Crystal & System & Functional & Remark & Result \\
\hline
4-layer stack of InSe in AbbA BccB AbbA BaaB stacking & sites labeled bottom to top, uppercase for anions and lowercase for cations & rev-vdW-DF2 & not checked against measurements & spacing between the facing atomic planes of layers 1 and 2 (from the bottom) 3.008 Å; spacing between the facing atomic planes of layers 2 and 3 (from the bottom) 3.004 Å; spacing between the facing atomic planes of layers 3 and 4 (from the bottom) 3.079 Å \\
a-In-Ga-O (cation ratio In:Ga = 3:1) & Ga atom (with a share of the trapped electrons; neighbours O at 1.84, 1.87 and 1.89 Å; nearest metal In at 2.83 Å; 1.77 Å from the defect) at an O vacancy (charge 0; the missing O was bonded to 2 In and 2 Ga; nearest metals Ga at 1.8 Å, In at 1.9 Å, Ga at 2.2 Å, In at 2.7 Å and Ga at 3.3 Å) & r2SCAN ΔSCF & not checked against measurements; a learned potential made the glass; it may ionize in a larger cell & core-level Ga 2p binding-energy shift (relative to its element's mean in the defect-free film) -0.91 eV \\
InGaZnO4 quenched into the amorphous state at 3 K ps⁻¹ & O atom (bonded to 1 In and 3 Zn; 3.66 Å from the defect) at an O vacancy (charge +2; the missing O was bonded to 2 Ga and 2 Zn; nearest metals Ga at 2.1 Å, Zn at 2.2 Å, Zn at 2.3 Å, Ga at 2.3 Å and In at 3.4 Å) & DFT-r2SCAN & not checked against measurements; a learned potential made the glass; without the cell's charged background, about 0.2 eV higher per unit of positive charge; with the core hole its sign may differ & initial-state O 1s binding-energy shift (relative to its element's mean in the defect-free film) -0.25 eV; initial-state O 1s binding-energy shift (relative to the same atom without the defect) 0.20 eV \\
gas-phase dissociative electron attachment e⁻ + TaCl(OEt) → Ta(OEt) + Cl⁻ & - & PBE0-D3(BJ)//ωB97X-D3(BJ) & not checked against measurements; a ground state's spin is unsure & thermochemical threshold energy at 0 K 1.90 eV \\
H3PO4-assisted hydrolysis of the Si–N bond in the silicon nitride cluster model Si(NHSiH3)2(NH2)-NH2 in aqueous solution & 3 additional explicit water molecules, 1 M etchant, associative mechanism & ωB97M-V/SMD//B3LYP-D4 & this method missed its lab check & Gibbs energy of the reactant complex relative to the separated reactants (25 °C) -0.3 kJ/mol; Gibbs energy of the first transition state relative to the separated reactants (Si-O forms, 25 °C) 15.9 kJ/mol; Gibbs energy of the first intermediate relative to the separated reactants (adduct, 25 °C) -28.2 kJ/mol; Gibbs energy of the second transition state relative to the separated reactants (2 H transfers, 25 °C) -9.5 kJ/mol; Gibbs energy of the second intermediate relative to the separated reactants (adduct, 25 °C) -52.5 kJ/mol; Gibbs energy of the third transition state relative to the separated reactants (Si-O forms, 25 °C) -17.9 kJ/mol \\
clean GaAs(001)-(2×4)β2 & reaction GaCl3(g) → GaCl2* + Cl* (dissociative adsorption; GaCl2 goes to the Ga atom and Cl to the As atom) at a threefold atom at the trench's edge and the dimer atom that it bears (bare Ga and bare As), 2.55 nm² supercell & transition-state theory on HSE06-D3(BJ)//r2SCAN+rVV10 & r2SCAN+rVV10 missed its lab check on barriers; one fragment hasn't reached its own site & log10 of the rate of crossing the barrier in s⁻¹ (from the gas at 1 Torr, per free site, 550 °C) 1.2; log10 of the rate of crossing the barrier in s⁻¹ (from the gas at 1 Torr, per free site, 700 °C) 1.4; log10 of the rate constant of crossing the barrier in s⁻¹ (from the adsorbed state, 400 °C) -0.7; log10 of the rate constant of crossing the barrier in s⁻¹ (from the adsorbed state, 550 °C) 1.9; log10 of the rate constant of crossing the barrier in s⁻¹ (from the adsorbed state, 700 °C) 3.7 \\
[Ti(C2H3O2)(OH)3(H2O)](aq) + C2H4O2(aq) = [TiO(C2H3O2)2(H2O)2](aq) + H2O & ligand, in any protonation state: acetate & DLPNO-CCSD(T)/CBS//B3LYP-D4 plus ωB97M-V/SMD solvation with no outer waters & not checked against measurements, and ωB97M-V/SMD's mean absolute error on binding constants is 8.1 log units & log10 of the equilibrium constant at 25 °C 9.8 \\
amorphous Al2O3 with 7.2 OH per nm² & MoO2Br2 adsorbed on a full inhibitor layer of (dimethylamino)trimethylsilane (bound by SiMe3(NMe2) + H* → SiC3H9* + C2H7N; 2.7 per nm²), less one molecule per cell,, 1.11 nm² cell & transition-state theory on rev-vdW-DF2//r2SCAN+rVV10 & not checked against measurements; one patch of a glass that a learned potential made; the slab has a lower form; with estimated vibrations & Arrhenius activation energy of molecular desorption (400 °C) 1.22 eV; log10 of the rate constant of molecular desorption in s⁻¹ (250 °C) 5.6; log10 of the rate constant of molecular desorption in s⁻¹ (400 °C) 8.3; log10 of the rate constant of molecular desorption in s⁻¹ (550 °C) 9.9 \\